compound	space group	case	method	calculated direct band gap [eV]	lab value
ordered Sn0.2Si0.8C	P3m1	+4.5% axial strain in the [11-20] direction	PBE	2.454	-
cubic CdTe	-	-	PBE0	1.737	band gap 1.45 eV (cubic)